Simulation summary

Calculations on CsHgBr3 (Pm-3m, cubic) (at 0.5 GPa) with PBE yield a density of states within about 0.2 eV of the Fermi level of 0.149 states/eV per atom. With PBE, we obtain for Dy2Fe5Ge8 (P-3m1) a lattice constant a of 4.027 Å and a lattice constant c of 16.73 Å.